compound & space group & method & result \\
\hline
GaGe₂Sb & I-42d, No. 122 & r²SCAN+rVV10 & distance to the convex hull 111 meV atom⁻¹; atomisation energy per atom 3.48 eV/atom; crystal density 5.44 g/cm³; ΔEf with SOC 0.009 eV/atom \\
K₂CuNbS₄ & Fddd, No. 70 & r²SCAN+rVV10 & absolute value of the nuclear quadrupole coupling constant of copper 8.25 MHz; highest zero-field quadrupole resonance frequency of the Cu nuclei 4.30 MHz; electric field gradient Vzz at Nb -5.08 ×10²¹ V/m²; Nb-site field-gradient asymmetry parameter 0.70; absolute value of the nuclear quadrupole coupling constant of niobium 39.3 MHz; highest zero-field quadrupole resonance frequency of the Nb nuclei 6.29 MHz \\
Rb₂Li₂ZrSe₄ & C2/m, No. 12 & r²SCAN+rVV10 & electron effective mass along [010] 0.25 m_0; electron effective mass along c 0.79 m_0 \\
Ti₄PdAg & P4/mmm, No. 123 & r2SCAN meta-GGA & average Bader volume of Ti 13.5 Å^3; average Bader volume of Pd 20.8 Å^3; average Bader volume of Ag 21.9 Å^3 \\